1. aqueous [Co(C5H7NO4)(H2O)3], octahedral, quartet, ligand bound by 1 amine N and 2 carboxyl O; ligand, in any protonation state: L-glutamate: B3LYP-D4/C-PCM with no outer waters shortest bond length from Co to the ligand's carboxyl O 2.059 Å, longest bond length from Co to the ligand's carboxyl O 2.078 Å, bond length from Co to the ligand's amine N 2.130 Å, shortest bond length from Co to water 2.163 Å, longest bond length from Co to water 2.180 Å